DFT results

At the r2SCAN+rVV10//rev-vdW-DF2 level, the reaction Al(CH3CH(CH2)CH3)3Cl* → Al(CH3CH(CH2)CH3)2Cl* + CH3CH(CH2)CH3* on Al-terminated Al3Ta(110) (remark: this method puts whole depositions too far uphill; a pose with a barely broken bond is lower) shows a surface reaction energy ΔE, each adsorbate in its own cell of -0.56 eV.
According to HSE06-D3(BJ)//r2SCAN+rVV10, the reaction O-[C4H12NSi]* + MoO2Cl2 → O-MoOCl2(O[C4H12NSi])* at a full inhibitor layer of bis(dimethylamino)dimethylsilane (bound by SiMe2(NMe2)2 + H* → SiC4H12N* + C2H7N; 2.0 per nm²) on beta-Si3N4 (0001) with 6.0 OH and 6.0 NH groups per nm² (1.50 nm² cell) (remark: not checked against measurements; the slab has a lower form) has a ΔEr for forming the adsorbed products from the non-interacting reactants of -0.62 eV.
At the RPBE//rev-vdW-DF2 level, the reaction CH3NC(CH3)NCH* → CH3NC(CH3)NC* + H* on Co/Si-terminated CoSi(100) (remark: not checked against measurements) shows a surface reaction energy ΔE, each adsorbate in its own cell of 0.50 eV.
According to rev-vdW-DF2, *Al(CH3CH(CH2)CH3)3Br → *Al(CH3CH(CH2)CH3)3 + *Br on Al3Sc(111) (Al/Sc termination) (remark: this method puts whole depositions too far uphill) has a surface reaction energy ΔE, each adsorbate in its own cell of -0.36 eV.